Simulation summary

Task: estimate the MACE-MPA-0 (machine-learned potential) result for BaCaTi$_{2}$O$_{6}$ (P4/mmm).
Answer: V/N 12.4 Å³/atom